Simulation summary

Within LDA, a substitutional tellurium impurity at the iodine site (Te<sub>I</sub>) in γ-silver sulfide iodide (1 of 9 replaced) (remark: doubtful) is found to have a net μ<sub>spin</sub> per cell of 0.481 μB and a largest atomic spin magnetic moment of 0.127 μB.
Within r2SCAN, a substitutional indium impurity at the silicon site (In<sub>Si</sub>) in wurtz-stannite Cu<sub>2</sub>FeSiS<sub>4</sub> (1 of 4 replaced) (remark: doubtful: the moment doesn't fit the electron count, so bands are partly filled on this k-mesh) is found to have a net μ<sub>spin</sub> per cell of 16.88 μB and a largest atomic spin magnetic moment of 3.399 μB.
A substitutional arsenic impurity at the oxygen site (As<sub>O</sub>) (1-fold site) in shcherbinaite (vanadium pentoxide) (1 of 20 replaced) was studied in HLE17, where its net μ<sub>spin</sub> per cell equals 4.979 μB and its largest atomic spin magnetic moment equals 1.313 μB.
A substitutional silver impurity at the zinc site (Ag<sub>Zn</sub>) in 2H-zinc sulfide (1 of 18 replaced) was studied in LDA (remark: doubtful), where its net μ<sub>spin</sub> per cell equals 0.271 μB and its largest atomic spin magnetic moment equals 0.055 μB.
A neutral Zn-on-S antisite in Zn4SSe2Te (I-4) (32-atom cell) was studied in r2SCAN (remark: doubtful: the moment doesn't fit the electron count, so bands are partly filled on this k-mesh), where its net μ<sub>spin</sub> per cell equals 0.807 μB and its largest atomic spin magnetic moment equals 0.099 μB.
Within PBEsol+U, a substitutional nitrogen impurity at the oxygen site (N<sub>O</sub>) (site 1 of 3) in zinc metasilicate (ZnSiO<sub>3</sub>) (R3m) (with 16.7% nitrogen) is found to have a net μ<sub>spin</sub> per cell of 0.991 μB and a largest atomic spin magnetic moment of 0.507 μB.
A neutral missing ruthenium atom (v<sub>Ru</sub>) in NaSr<sub>2</sub>RuO<sub>6</sub> (P2<sub>1</sub>/c) (40-atom supercell) was studied in PBEsol, where its net μ<sub>spin</sub> per cell equals 4 μB and its largest atomic spin magnetic moment equals 0.713 μB.
Neutral interstitial xenon (Xe<sub>i</sub>) in CaInVF<sub>6</sub> (P312) (27-atom supercell) was studied in MS-PBEl, where its net μ<sub>spin</sub> per cell equals 6 μB and its largest atomic spin magnetic moment equals 1.901 μB.
A neutral missing cobalt atom (v<sub>Co</sub>) in a sheet of cobalt(III) chloride (CoCl<sub>3</sub>) (32-atom supercell) was studied in LDA, where its net μ<sub>spin</sub> per cell equals 2.999 μB and its largest atomic spin magnetic moment equals 0.467 μB.
A neutral missing cadmium atom (v<sub>Cd</sub>) in Mg<sub>3</sub>CdSe<sub>4</sub> (P-43m) (32-atom supercell) was studied in r2SCAN, where its net μ<sub>spin</sub> per cell equals 2 μB and its largest atomic spin magnetic moment equals 0.283 μB.
Within r2SCAN, Cl substituting for O (5-fold site) in Rb2Sb2Al2O7 (P-3m1) (1 in 14) is found to have a net μ<sub>spin</sub> per cell of 1 μB and a largest atomic spin magnetic moment of 0.305 μB.
A neutral missing vanadium atom (Va<sub>V</sub>) in a sheet of MgV<sub>2</sub>O<sub>2</sub>F<sub>8</sub> (26-atom supercell) was studied in SOGGA, where its net μ<sub>spin</sub> per cell equals 1 μB and its largest atomic spin magnetic moment equals 0.377 μB.
Within HISS, Nb substituting for Ti in K2TiFeO6 (P4mm) (1 in 4) is found to have a net μ<sub>spin</sub> per cell of 11 μB and a largest atomic spin magnetic moment of 2.904 μB.
Within LDA, Ta substituting for Pb in rock-salt PbTe (Fm-3m) (1 in 16) (remark: doubtful: the moment doesn't fit the electron count, so bands are partly filled on this k-mesh) is found to have a net μ<sub>spin</sub> per cell of 2 μB and a largest atomic spin magnetic moment of 1.165 μB.
Sn substituting for Ta (site 2 of 2) in LaLuTa2O8 (P2) (1 in 4) was studied in r2SCAN, where its net μ<sub>spin</sub> per cell equals 1 μB and its largest atomic spin magnetic moment equals 0.302 μB.
Within r²SCAN+rVV10, a substitutional bismuth impurity at the tellurium site (Bi<sub>Te</sub>) (site 1 of 2) in CdZn<sub>5</sub>S<sub>4</sub>Te<sub>2</sub> (P3m1) (1 of 8 replaced) (remark: doubtful: the moment doesn't fit the electron count, so bands are partly filled on this k-mesh) is found to have a net μ<sub>spin</sub> per cell of 0.556 μB and a largest atomic spin magnetic moment of 0.128 μB.